[DFT (PBEsol)] Ag2CoSc3 (P4/mmm, no. 123), ε_biax = +2.25% in the (001) plane (remark: doubtful): total energy per atom referenced to zero strain = 5.991 meV per atom
[SCAN] PbGe3C2 (P3m1): theoretical energy gap = 0.00 eV
[r2SCAN meta-GGA] B5PAs3Sb (R3m, no. 160), ε_biax = -0.5% in the (0001) plane: length of lattice vector a = 3.404 angstrom, cell length c = 41.99 angstrom, ρ = 5.103 g/cm^3, mean NN distance = 2.051 angstrom, minimum distance from P to its nearest neighbors = 1.952 angstrom, distance from P to its farthest first-shell neighbor = 2.060 angstrom
[DFT (PBEsol)] InO (Immm): compression modulus = 92 GPa
[MACE-MPA-0 (machine-learned potential)] Zn4Mn2Sc (I4/mmm, no. 139) (remark: not the ground state; without LO-TO splitting): maximum zone-center phonon frequency (no LO-TO splitting) = 206 cm^-1
[DFT (PBEsol)] Ru6TiScB (P42/mmc, no. 131): electronic DOS in a window of about ±0.4 eV centered on the Fermi energy = 1.145 states/eV per atom, total energy with respect to the F-43m-ordered phase = -12.86 meV per atom
[HSE06@PBE] Al2InBP4 (Cm, no. 8): theoretical energy gap = 1.20 eV
[r2SCAN meta-GGA] Hf2OCl5 (I4/mmm), +1% biaxial strain in the (001) plane: length of lattice vector a = 7.069 angstrom, cell length c = 8.900 angstrom, ρ = 4.109 g/cm^3, mean NN distance = 2.297 angstrom, minimum distance from O to its nearest neighbors = 1.930 angstrom, distance from O to its farthest first-shell neighbor = 1.930 angstrom